Calculations on CoNiCu (P3m1, trigonal) (-2.4% uniaxial strain along [11-20], other dimensions held) with EAM (force field) yield a strain energy of 6.282 meV atom⁻¹ and a uniaxial stress (tension positive) of -7.809 GPa.
With HSE06, we obtain for a sheet of NiBr2 an ionization energy of 7.07 eV.